Simulation summary

compound; space group; case; method; remark; result
anti-CdI2-type Ta2C; -; -1.5% biaxial strain in the (11-20) plane; vdW-DF-C09; -; DOS within ~0.2 eV of EF 0.244 states/eV per atom
LiTcO4; Cmcm, no. 63; -; r2SCAN; -; average volume per atom 12.8 Å^3/atom
ZrSPo; Pnma, no. 62; -; r2SCAN+rVV10; -; formation enthalpy -1.32 eV/atom
IrNi4CuAl4; Cm; -; PET-OMat-S (machine-learned potential); -; formation enthalpy -0.58 eV/atom
SbRhF6; R-3, no. 148; -; MS-PBEl; doubtful; electron effective mass m* 0.68 mₑ
HfTa2Se4; C2/m; -; r2SCAN; -; DOS within ~0.2 eV of EF 0.464 states/eV per atom
Ge4H8N2S2; C2/c, no. 15; -; LDA; doubtful: it includes the strain energy of another functional's geometry; formation enthalpy -0.01 eV/atom
Hg3Zn3SSe5; P3m1; +3.6% biaxial strain in the (0001) plane, other dimensions held; Stillinger-Weber (force field); -; "energy difference ΔE with respect to the unstrained lattice 29.07 meV atom⁻¹; mean in-plane normal stress in the tension-positive convention 4.912 GPa"
HoGa2; Fd-3m; -; WC; -; theoretical VBM–CBM gap 0.00 eV
Zr2NiAu3; P4mm, no. 99; -; MACE-MPA-0 (machine-learned potential); -; average volume per atom 18.1 Å^3/atom
ordered Hf0.5Zr0.5OSe; Pmm2, no. 25; -; HSE06@PBE; -; theoretical VBM–CBM gap 1.82 eV
Sc2Cu6Ge; C2/m, no. 12; at 9 GPa; LDA; -; DOS within ~0.2 eV of EF 0.515 states/eV per atom
Na3TeF; Pm-3m; -; LDA; -; directionally averaged hole effective mass (harmonic mean) 0.733 mₑ
InSbSe2; R-3m, no. 166; -; revPBE0; -; average volume per atom 27.9 Å^3/atom
V3Al2C2N3; R3m, no. 160; -3% biaxial strain in the (10-10) plane; r2SCAN; -; "c lattice constant 34.87 Å; mass per unit volume 5.448 g/cm3; average nearest-neighbor distance ⟨dNN⟩ 1.992 Å; minimum first-shell distance around C 1.986 Å; largest C–ligand distance in the first coordination shell 2.067 Å; out-of-plane strain normal to (10-10) 1.739 %"
YNi2Zn; Pmma, no. 51; -; OFR2; doubtful: it includes the strain energy of another functional's geometry; formation enthalpy -0.42 eV/atom